Computed values

1. MgIn6WO12 (space group P-1): r2SCAN+U 45 component of the elastic stiffness tensor in Voigt notation -8.0 GPa, 46 component of the elastic stiffness tensor in Voigt notation -12.1 GPa, 56 component of the elastic stiffness tensor in Voigt notation -6.8 GPa
2. CaOs4Si2 (space group Cmmm): DFT (r2SCAN) DOS at E_F with SOC 0.17 per eV per atom, E_coh with spin-orbit coupling 6.51 eV/atom
3. Y3Ru2Ga (space group P4/mmm): DFT (r2SCAN) 11 component of the elastic stiffness tensor in Voigt notation 175 GPa, 12 component of the elastic stiffness tensor in Voigt notation 64.5 GPa, 13 component of the elastic stiffness tensor in Voigt notation 65.4 GPa, 33 component of the elastic stiffness tensor in Voigt notation 139 GPa, 44 component of the elastic stiffness tensor in Voigt notation 43.6 GPa, 66 component of the elastic stiffness tensor in Voigt notation 46.1 GPa
4. Ta3FeB7 (space group Cmcm): DFT (r2SCAN) atomic volume 8.9 A^3/atom